DFT results

Crystal, Space group, Theory, Remark, Result
ordered Sc0.5Ga0.5N, "C2/m, No. 12", DFT (LDA), doubtful: it includes the strain energy of another functional's geometry, energy relative to the C2 order -4.330 meV/atom
intermetallic Fe2CoCu, "Cmmm, No. 65", EAM (force field), without LO-TO splitting, highest zone-center phonon 285 cm-1